Simulation summary

Task: estimate the HSE06 result for NaLiAg2S2 (sodium lithium silver sulfide) (P-4m2).
Answer: net magnetic moment 0.00 μB per atom

Q: What does r²SCAN give for LuAlF6 (P-31c)?
A: The net magnetic moment is 0.00 μB per atom.

Task: estimate the r2SCAN+U result for CaCrO(AsO4) (C2/c).
Answer: net magnetic moment 0.00 μB per atom

Q: What does HSE06 give for perovskite HgTiO3 (R-3c)?
A: The net magnetic moment is 0.00 μB per atom.

Task: estimate the r2SCAN+U result for BaCoTeO6 (P312).
Answer: net magnetic moment 0.00 μB per atom

Task: estimate the r2SCAN+D4 result for SiSCl2 (C2/m).
Answer: net magnetic moment 0.00 μB per atom

Task: estimate the r²SCAN result for intermetallic KPtGa2 (R-3m).
Answer: net magnetic moment 0.00 μB per atom

Task: estimate the r²SCAN result for Mg3Sc2Si3O12 (P21/c).
Answer: net magnetic moment 0.00 μB per atom

Q: What does r2SCAN+rVV10 give for AgAuHgP2 (silver gold mercury phosphide) (Cmcm)?
A: The net magnetic moment is 0.00 μB per atom.

Task: estimate the r²SCAN result for TaIr5BeP (tantalum iridium beryllium phosphide) (P4/mmm).
Answer: net magnetic moment 0.00 μB per atom

Task: estimate the r2SCANh result for Ra2CdWO6 (radium cadmium tungsten oxide) (Fm-3m).
Answer: net magnetic moment 0.00 μB per atom

Q: What does PBEsol give for FeCrTe (iron chromium telluride) (F-43m)?
A: The net magnetic moment is 0.67 μB per atom.

Q: What does r²SCAN give for Sc2ZrCl4 (C2/m)?
A: The net magnetic moment is 0.00 μB per atom.

Task: estimate the r²SCAN result for Zr2VCo3 (R-3m) (remark: the magnetic order is undecided).
Answer: net magnetic moment 0.00 μB per atom

Q: What does PBE give for Cs2ReOF4 (P4/mmm)?
A: The net magnetic moment is 0.00 μB per atom.

Q: What does PBE give for full-Heusler Ru2VGe?
A: The net magnetic moment is 0.25 μB per atom.

Q: What does r²SCAN give for AuCrS2 (gold chromium sulfide) (P63/mmc)?
A: The net magnetic moment is 0.00 μB per atom.

Q: What does PBE give for BaNiCrF7 (barium nickel chromium fluoride) (Imma)?
A: The net magnetic moment is 0.10 μB per atom.

Task: estimate the PBEsol result for intermetallic Mg3Au (I4/mmm).
Answer: net magnetic moment 0.00 μB per atom

Q: What does HSE06 give for LiNO3 (R-3c)?
A: The net magnetic moment is 0.00 μB per atom.

Q: What does r2SCAN+rVV10 give for Na2Mg3C6Cl8 (P-3m1)?
A: The net magnetic moment is 0.00 μB per atom.

Task: estimate the r2SCAN+rVV10 result for CsBr2F (P-6m2).
Answer: net magnetic moment 0.00 μB per atom

Task: estimate the r2SCANh result for chalcopyrite CuGaSe2 (I-42d).
Answer: net magnetic moment 0.00 μB per atom

Q: What does r²SCAN give for Cs2Co2O5 (cesium cobalt oxide) (Cccm)?
A: The net magnetic moment is 0.00 μB per atom.